{"compound": "In2AlPAs2", "space_group": "P1, No. 1", "system": "neutral native As interstitial (As_i), supercell size: 24 atoms", "method": "HSE06", "remark": "doubtful", "total spin moment per cell [Bohr magnetons]": 0.000, "largest atomic spin magnetic moment [Bohr magnetons]": 0.000}
{"compound": "V-Mo compound V4Mo5", "space_group": "I4/mmm, No. 139", "method": "PET-OMat-S (machine-learned potential)", "G_VRH [GPa]": 66.49, "polycrystalline Young's modulus (Hill) [GPa]": 181.3, "elastic stiffness coefficient c11 [GPa]": 365.0, "elastic stiffness coefficient c12 [GPa]": 149.9, "elastic stiffness coefficient c13 [GPa]": 147.9, "elastic stiffness coefficient c33 [GPa]": 366.8}
{"compound": "W3MoS3Se5", "space_group": "Pm, No. 6", "system": "Nb incorporated on the Mo sublattice (NbMo), substitution level 1/4", "method": "HSE06", "remark": "doubtful: it includes the strain energy of another functional's geometry", "substitution energy [eV]": -0.63}
{"compound": "Sr2Cd11C13N26", "space_group": "P-1", "system": "far pair", "method": "rev-vdW-DF2", "calculated widest gap in the density of states around E_F [eV]": 2.323, "calculated electronic gap between occupied and empty levels [eV]": 2.323}
{"compound": "LaPtGa3", "space_group": "I4mm", "system": "(100) surface, 10.8 Å film", "method": "r²SCAN", "calculated E_gap [eV]": 0.00}
{"compound": "Ruddlesden-Popper Sr2TiO4", "space_group": "I4/mmm", "system": "Gd substituting for Ti, 1 in 5", "method": "HSE06", "remark": "doubtful: it includes the strain energy of another functional's geometry", "substitution energy [eV]": 4.47}
{"compound": "sodium lutetium selenide NaLuSe2", "space_group": "R-3m, No. 166", "system": "(11-20) facet, 6.0 Å thin film", "method": "HSE06", "mean nearest-neighbour (NN) spacing [Å]": 2.766, "distance between the top and bottom atomic planes of the slab [Å]": 4.189, "closest atom–atom distance [Å]": 2.663}
{"compound": "Sr-Zn-Sn compound SrZnSn2", "space_group": "P2_1/m, No. 11", "system": "(0 1 0) facet, 11.3 Å thin film", "method": "HISS", "electronic density of states near the Fermi level (within about 0.2 eV) [states/eV per atom]": 0.331}